r²SCAN gives CaIrZnGe [R3m] a bandwidth of hyperbolic dispersion of 0.00 eV and an average imaginary part of the interband relative permittivity (800–2500 nm) of 30. r²SCAN gives Au3Sb2 [R-3m] a bandwidth of hyperbolic dispersion of 0.00 eV and an average imaginary part of the interband relative permittivity (800–2500 nm) of 64. r2SCAN+rVV10 gives Y6SnTe5 [C2/m] a bandwidth of hyperbolic dispersion of 0.00 eV and an average imaginary part of the interband relative permittivity (800–2500 nm) of 3.4. r²SCAN predicts that CuAgZn6 [P4/mmm] has a bandwidth of hyperbolic dispersion of 0.00 eV and an average imaginary part of the interband relative permittivity (800–2500 nm) of 24. r²SCAN predicts that Y3AgAl8 [R3m] has a bandwidth of hyperbolic dispersion of 0.00 eV and an average imaginary part of the interband relative permittivity (800–2500 nm) of 48. r2SCAN+rVV10 gives La2YTe4 [Imma] a bandwidth of hyperbolic dispersion of 0.07 eV and an average imaginary part of the interband relative permittivity (800–2500 nm) of 0.62. r²SCAN predicts that Sc6Rh5Ge [Immm] has a bandwidth of hyperbolic dispersion of 0.00 eV and an average imaginary part of the interband relative permittivity (800–2500 nm) of 46. r²SCAN gives Y3Ag [Immm] a bandwidth of hyperbolic dispersion of 0.00 eV and an average imaginary part of the interband relative permittivity (800–2500 nm) of 31. r2SCAN+rVV10 predicts that Sr4YSe5 [I4/m] has a bandwidth of hyperbolic dispersion of 0.00 eV and an average imaginary part of the interband relative permittivity (800–2500 nm) of 1.1. r²SCAN predicts that AlB2-type BaGa2 has a bandwidth of hyperbolic dispersion of 0.00 eV and an average imaginary part of the interband relative permittivity (800–2500 nm) of 23. r²SCAN gives Nb3VMo8 [Immm] a bandwidth of hyperbolic dispersion of 0.00 eV and an average imaginary part of the interband relative permittivity (800–2500 nm) of 43. r²SCAN gives Ca2Pd4Bi3 [Cmce] a bandwidth of hyperbolic dispersion of 0.00 eV and an average imaginary part of the interband relative permittivity (800–2500 nm) of 37. r²SCAN gives Pd4CuAl3 [P4/mmm] a bandwidth of hyperbolic dispersion of 0.00 eV and an average imaginary part of the interband relative permittivity (800–2500 nm) of 18. r²SCAN predicts that Hf4ZnSnN2 [P-6m2] has a bandwidth of hyperbolic dispersion of 0.00 eV and an average imaginary part of the interband relative permittivity (800–2500 nm) of 38. r²SCAN gives BiZrS2 [C2/c] a bandwidth of hyperbolic dispersion of 0.00 eV and an average imaginary part of the interband relative permittivity (800–2500 nm) of 16. r²SCAN gives SrMg6Sn2 [P4/mmm] a bandwidth of hyperbolic dispersion of 0.00 eV and an average imaginary part of the interband relative permittivity (800–2500 nm) of 33. r²SCAN predicts that Mg14AgIn [P4/mmm] has a bandwidth of hyperbolic dispersion of 0.00 eV and an average imaginary part of the interband relative permittivity (800–2500 nm) of 60. r²SCAN gives BaMg4Al [Pmma] a bandwidth of hyperbolic dispersion of 0.00 eV and an average imaginary part of the interband relative permittivity (800–2500 nm) of 40. r²SCAN predicts that YRh3Sn2 [P6mm] has a bandwidth of hyperbolic dispersion of 0.00 eV and an average imaginary part of the interband relative permittivity (800–2500 nm) of 30. r²SCAN predicts that La2Pd3Zn4In [P-4m2] has a bandwidth of hyperbolic dispersion of 0.00 eV and an average imaginary part of the interband relative permittivity (800–2500 nm) of 42. r²SCAN predicts that Sc4RhGa3 [Pmm2] has a bandwidth of hyperbolic dispersion of 0.00 eV and an average imaginary part of the interband relative permittivity (800–2500 nm) of 39. r²SCAN predicts that ZnAl2 [Pnma] has a bandwidth of hyperbolic dispersion of 0.00 eV and an average imaginary part of the interband relative permittivity (800–2500 nm) of 28. r²SCAN predicts that Sr3AgAl3 [C2/m] has a bandwidth of hyperbolic dispersion of 0.00 eV and an average imaginary part of the interband relative permittivity (800–2500 nm) of 28. r²SCAN gives SrPt2SbAs [P4/nmm] a bandwidth of hyperbolic dispersion of 0.00 eV and an average imaginary part of the interband relative permittivity (800–2500 nm) of 31.